At the HSE06 level, Rb2Cd2OSeS [P-1] shows an average distance between S and its 3 nearest neighbours of 2.609 Å.

According to rev-vdW-DF2, As9Se4S2 [P-1] (remark: doubtful: the cells may differ in a second way, such as a distortion that only some of them made, so their differences needn't come from the stated change) has an average distance between S and its 3 nearest neighbours of 2.538 Å.

According to r2SCAN+D3(BJ), Hf2Ta2Te3SSe4 [Cm] has an average distance between S and its 3 nearest neighbours of 2.479 Å and an average distance between Te and its 3 nearest neighbours of 2.824 Å.

According to r2SCAN, Ir2Cu2S5O [P1] has an average distance between S and its 3 nearest neighbours of 2.304 Å.

According to r2SCAN+D3(BJ), In4Se3S [P1] has an average distance between S and its 3 nearest neighbours of 2.567 Å.

According to r2SCAN+rVV10, Mo3S4Te2 [Cm] has an average distance between S and its 3 nearest neighbours of 2.414 Å.

At the r2SCAN+rVV10 level, Sn8Te5S3 [Cm] shows an average distance between S and its 3 nearest neighbours of 2.653 Å and an average distance between Te and its 3 nearest neighbours of 2.972 Å.

At the r2SCAN+D3(BJ) level, TaNb2WS2O6 [Cm] shows an average distance between S and its 3 nearest neighbours of 2.437 Å and an average distance between O and its 3 nearest neighbours of 2.072 Å.

According to PBEsol, ScBi2S4Cl [C2/m] has an average distance between S and its 3 nearest neighbours of 2.630 Å.

At the r2SCAN+D3(BJ) level, NbSn2Te2S2Se2 [Cm] shows an average distance between S and its 3 nearest neighbours of 2.582 Å and an average distance between Te and its 3 nearest neighbours of 2.897 Å.

According to HSE06, MgIn2SeSTe2 [P1] has an average distance between S and its 3 nearest neighbours of 2.494 Å.

According to r2SCAN+D3(BJ), Pt5PdTe9S3 [Cm] has an average distance between S and its 3 nearest neighbours of 2.478 Å and an average distance between Te and its 3 nearest neighbours of 2.666 Å.

At the r2SCAN+D3(BJ) level, Ga8Te5S3 [Pm] shows an average distance between S and its 3 nearest neighbours of 2.386 Å.

At the HSE06 level, Cd2SnSeS3 [P1] shows an average distance between S and its 3 nearest neighbours of 2.510 Å.

According to r2SCAN, K2MgZrSeS3 [Pm] has an average distance between S and its 3 nearest neighbours of 2.634 Å and an average distance between Se and its 3 nearest neighbours of 2.702 Å.

According to rVV10, Ta4Se3S5 [Cm] has an average distance between S and its 3 nearest neighbours of 2.498 Å and an average distance between Se and its 3 nearest neighbours of 2.633 Å.

According to r2SCAN+rVV10, Ti2Pt2Se3STe4 [P1] has an average distance between S and its 3 nearest neighbours of 2.414 Å.

According to r2SCAN, Sc3BiSeS5 [P21/m] has an average distance between S and its 3 nearest neighbours of 2.630 Å and an average distance between Se and its 3 nearest neighbours of 2.730 Å.

According to r2SCAN, BaCu2InSeS3 [Cm] has an average distance between S and its 3 nearest neighbours of 2.432 Å and an average distance between Se and its 3 nearest neighbours of 2.541 Å.

According to r2SCAN+D3(BJ), Hf2PSeS [P1] has an average distance between S and its 3 nearest neighbours of 2.532 Å.

According to r2SCAN+D3(BJ), In2Sb2TeS5 [Cm] has an average distance between S and its 3 nearest neighbours of 2.636 Å and an average distance between Te and its 3 nearest neighbours of 3.028 Å.

At the PBEsol level, SnGe2S3 [P21/m] shows an average distance between S and its 3 nearest neighbours of 2.504 Å.

According to r2SCAN+rVV10, PtTeSe3S [P1] has an average distance between S and its 3 nearest neighbours of 2.548 Å.

According to r2SCAN+rVV10, Ge2TeS6 [C2/m] has an average distance between S and its 3 nearest neighbours of 2.498 Å.

At the r2SCAN+D3(BJ) level, Al4SeS5 [Cm] shows an average distance between S and its 3 nearest neighbours of 2.361 Å and an average distance between Se and its 3 nearest neighbours of 2.411 Å.

At the r2SCAN level, Ni5S8 [C2/m] shows an average distance between S and its 3 nearest neighbours of 2.240 Å.

According to r2SCAN+D3(BJ), ZrW2MoSe7S [Pm] has an average distance between S and its 3 nearest neighbours of 2.428 Å and an average distance between Se and its 3 nearest neighbours of 2.576 Å.

At the r2SCAN+D3(BJ) level, Hf2Nb2Se3STe4 [P1] shows an average distance between S and its 3 nearest neighbours of 2.486 Å.

At the r2SCAN+D3(BJ) level, ZrTiSe2S2 [P2/m] shows an average distance between S and its 3 nearest neighbours of 2.513 Å.

At the r2SCAN+rVV10 level, Mo4Se2STe5 [Cm] shows an average distance between S and its 3 nearest neighbours of 2.437 Å and an average distance between Se and its 3 nearest neighbours of 2.552 Å.

At the r2SCAN+D3(BJ) level, Ta4C2Se3S [Pm] shows an average distance between S and its 3 nearest neighbours of 2.483 Å and an average distance between Se and its 3 nearest neighbours of 2.606 Å.

At the r2SCAN level, MgGa2SeSTe2 [P1] shows an average distance between S and its 3 nearest neighbours of 2.366 Å.